rutile-based superlattice of TiO2 and HfO2 layered parallel to the (110) plane, 1 and 3 cation planes in turn, stress-free, space group Pm, the ideal rutile cell's axes a ≤ b by PBEsol on r²SCAN+rVV10 geometries (remark: this method missed its lab check) -> optical permittivity along a 4.93, optical permittivity along b 4.93, optical permittivity along c 5.54
oxygen-deficient Zn-doped rutile TiO2 (2 Ti-site Zn and 2 O vacancies in 8 f.u.), lowest arrangement found, stress-free, space group P1, the ideal rutile cell's axes a ≤ b by LDA (remark: the same calculation in PBEsol on the r2SCAN+rVV10 structure missed its lab check; the rutile cell is probably only metastable) -> optical permittivity along a 5.74, optical permittivity along b 5.71, optical permittivity along c 6.20
rutile TiO2 supercell (16 formula units) with 1 Ba and 2 Ta substituting for Ti atoms, lowest arrangement found, stress-free, space group P1, the ideal rutile cell's axes a ≤ b by LDA (remark: the same calculation in PBEsol on the r2SCAN+rVV10 structure missed its lab check; the rutile cell is partly reconstructed; the rutile cell can't hold a distortion that may lower it) -> optical permittivity along a 6.75, optical permittivity along b 6.86, optical permittivity along c 7.76
perovskite SrTiO3:La,Al (1 La_Sr + 1 Al_Ti per 4 f.u.), lowest arrangement found, (111) film clamped to the lattice of SrRuO3, space group P1, pseudocubic axes a ≤ b ≤ c by PBEsol (remark: the same calculation in PBEsol on the r2SCAN+rVV10 structure missed its lab check; for one orientation of the dopants) -> optical permittivity along a 5.64, optical permittivity along b 5.73, optical permittivity along c 5.72
anatase TiO2 with 1 Nd for Ti and 1 interstitial H in 8 formula units, lowest arrangement found, stress-free, space group P1, the ideal anatase cell's axes a ≤ b by PBEsol (remark: the same calculation in PBEsol on the r2SCAN+rVV10 structure missed its lab check) -> optical permittivity along a 5.88, optical permittivity along b 6.25, optical permittivity along c 5.68
SrTiO3 perovskite with 2 Gd on Sr sites and 1 strontium vacancy per 4 f.u., lowest arrangement found, stress-free, space group Pm, pseudocubic axes a ≤ b ≤ c by LDA (remark: the same calculation in PBEsol on the r2SCAN+rVV10 structure missed its lab check) -> optical permittivity along a 5.92, optical permittivity along b 6.03, optical permittivity along c 6.22
rock-salt MgO with 2 Be for Mg in 16 formula units, one quasi-random cell, (001) film at 0% biaxial strain, space group Cm, pseudocubic axes a ≤ b by PBEsol on r²SCAN+rVV10 geometries (remark: this method missed its lab check) -> optical permittivity along a 3.18, optical permittivity along b 3.20, optical permittivity along c 3.18
rutile-type TiO2, (100) film clamped to the lattice of SnO2, space group Pnn2, the ideal rutile cell's axes by LDA (remark: the same calculation in PBEsol on the r2SCAN+rVV10 structure missed its lab check) -> optical permittivity along a 6.71, optical permittivity along b 7.55, optical permittivity along c 6.91
BaTiO3 (perovskite, 8 f.u. cell, 7 Sn in place of Ti), one quasi-random cell, stress-free, space group Pm-3m, pseudocubic axes a ≤ b ≤ c by PBEsol on r²SCAN+rVV10 geometries (remark: this method missed its lab check) -> optical permittivity along a 4.97, optical permittivity along b 4.97, optical permittivity along c 4.97
anatase TiO2 with 4 Ti replaced by Ge in a supercell of 8 formula units, one quasi-random cell, stress-free, space group P2221, the ideal anatase cell's axes a ≤ b by PBEsol on r²SCAN+rVV10 geometries (remark: this method missed its lab check) -> optical permittivity along a 5.32, optical permittivity along b 5.32, optical permittivity along c 5.22
rutile-type TiO2, (100) film strained 25% of the way to the lattice of MoO2, space group Pnnm, the ideal rutile cell's axes by PBEsol on r²SCAN+rVV10 geometries (remark: this method missed its lab check) -> optical permittivity along a 7.21, optical permittivity along b 7.32, optical permittivity along c 8.84
TiO2 in its anatase form, (001) film at -1% biaxial strain, space group I41/amd, the ideal anatase cell's axes a ≤ b by PBEsol (remark: the same calculation in PBEsol on the r2SCAN+rVV10 structure missed its lab check) -> optical permittivity along a 6.83, optical permittivity along b 6.83, optical permittivity along c 6.21
a (100) superlattice of rutile TiO2 and SnO2, 3 and 3 cation planes in turn, stress-free, space group P2, the ideal rutile cell's axes by PBEsol (remark: the same calculation in PBEsol on the r2SCAN+rVV10 structure missed its lab check) -> optical permittivity along a 5.32, optical permittivity along b 5.60, optical permittivity along c 5.98
SrZrO3 (perovskite, 8 f.u. cell, 2 Ba in place of Sr), one quasi-random cell, stress-free, space group P21/m, pseudocubic axes a ≤ b ≤ c by PBEsol (remark: the same calculation in PBEsol on the r2SCAN+rVV10 structure missed its lab check) -> optical permittivity along a 4.72, optical permittivity along b 4.74, optical permittivity along c 4.77
NaCl-type MgO with 1 Be substituted for Mg per 16 formula units, (001) film at 0% biaxial strain, space group R3m, pseudocubic axes a ≤ b by PBEsol (remark: the same calculation in PBEsol on the r2SCAN+rVV10 structure missed its lab check) -> optical permittivity along a 3.20, optical permittivity along b 3.20, optical permittivity along c 3.20
rutile TiO2 with 1 Zr for Ti in 8 formula units, (101) film clamped to the lattice of SnO2, space group P1, the ideal rutile cell's axes by LDA (remark: the same calculation in PBEsol on the r2SCAN+rVV10 structure missed its lab check; for one orientation of the dopants) -> optical permittivity along a 6.34, optical permittivity along b 6.33, optical permittivity along c 8.02
rutile TiO2 with 2 Al for Ti and 1 O vacancy in 8 formula units, lowest arrangement found, (101) film clamped to the lattice of RuO2, space group P1, the ideal rutile cell's axes by PBEsol on r²SCAN+rVV10 geometries (remark: this method missed its lab check) -> optical permittivity along a 5.67, optical permittivity along b 5.56, optical permittivity along c 6.53
NaCl-type MgO with 4 Be substituted for Mg per 16 formula units, one quasi-random cell, (001) film at -1% biaxial strain, space group P1, pseudocubic axes a ≤ b by LDA (remark: the same calculation in PBEsol on the r2SCAN+rVV10 structure missed its lab check) -> optical permittivity along a 3.13, optical permittivity along b 3.14, optical permittivity along c 3.15
rutile TiO2 with 2 Ti replaced by Al and 1 oxygen vacancy in a supercell of 8 formula units, lowest arrangement found, (101) film strained 50% of the way to the lattice of MoO2, space group P1, the ideal rutile cell's axes by LDA (remark: the same calculation in PBEsol on the r2SCAN+rVV10 structure missed its lab check) -> optical permittivity along a 5.37, optical permittivity along b 5.50, optical permittivity along c 6.49
rutile TiO2 with 1 Al for Ti and 1 interstitial H in 8 formula units, lowest arrangement found, (110) film clamped to the lattice of MoO2, space group P1, the ideal rutile cell's axes a ≤ b by LDA (remark: the same calculation in PBEsol on the r2SCAN+rVV10 structure missed its lab check) -> optical permittivity along a 5.85, optical permittivity along b 6.00, optical permittivity along c 7.29
8-formula-unit anatase TiO2 cell containing 2 Sc_Ti and 2 Cl_O, lowest arrangement found, stress-free, space group P1, the ideal anatase cell's axes a ≤ b by PBEsol on r²SCAN+rVV10 geometries (remark: this method missed its lab check) -> optical permittivity along a 5.35, optical permittivity along b 5.41, optical permittivity along c 4.42
8-formula-unit anatase TiO2 cell containing 2 Sb_Ti and 2 N_O, lowest arrangement found, stress-free, space group Pm, the ideal anatase cell's axes a ≤ b by PBEsol (remark: the same calculation in PBEsol on the r2SCAN+rVV10 structure missed its lab check) -> optical permittivity along a 6.88, optical permittivity along b 6.11, optical permittivity along c 6.45
SrTiO3 (perovskite, 4 f.u. cell, 1 Hf in place of Ti), (001) film at -1% biaxial strain, space group P1, pseudocubic axes a ≤ b by PBEsol (remark: the same calculation in PBEsol on the r2SCAN+rVV10 structure missed its lab check; functionals give different space groups; for one orientation of the dopants) -> optical permittivity along a 5.66, optical permittivity along b 5.66, optical permittivity along c 5.46
rutile-phase TiO2 with 1 substitutional Zr on the Ti sublattice per 8-formula-unit supercell, (110) film at 0% biaxial strain, space group C2/m, the ideal rutile cell's axes a ≤ b by PBEsol (remark: the same calculation in PBEsol on the r2SCAN+rVV10 structure missed its lab check; for one orientation of the dopants) -> optical permittivity along a 6.72, optical permittivity along b 6.72, optical permittivity along c 8.09